Calculated properties

NbW$_3$Se$_8$ in P$\bar{6}$m2, neutral W-on-Se antisite (WSe) (site 2 of 4), simulation box of 36 atoms | r²SCAN+rVV10 | DOS near E$_F$ (about ±0.4 eV): 0.311 states/eV per atom
Sr$_3$Ca$_3$Nb$_2$O$_8$ in Fmmm | PBEsol (remark: doubtful) | DOS near E$_F$ (about ±0.4 eV): 0.428 states/eV per atom
HfZrGe$_2$S$_2$ in P4mm, neutral Hf-site vacancy (VHf), simulation box of 24 atoms | PBEsol | DOS near E$_F$ (about ±0.4 eV): 0.222 states/eV per atom
Ta3Nb3C2B4 in P-3m1, O substituting for C, 1 in 6 | r²SCAN | DOS near E$_F$ (about ±0.4 eV): 0.252 states/eV per atom